DFT results

Task: estimate the HSE06 result for Al substituting for Pb in rocksalt PbSe.
Answer: nearest-neighbor Al-Se distance (charge state +1) 2.42 Å and displacement of Al from the lattice site in charge state +1 0.66 Å